First-principles data

| compound | system | method | calculated widest gap in the density of states around E_F [eV] | calculated HOMO-LUMO gap [eV] | net μ_spin per cell [μ_B] | largest local magnetic moment (spin contribution) [μ_B] | measured |
|---|---|---|---|---|---|---|---|
| trigonal lithium niobate | point defect In_Nb, sublattice concentration 1/8 | HSE06 | 2.981 | 1.227 | 2 | 0.577 | undoped LiNbO3 (R3c): band gap = 3.9 eV |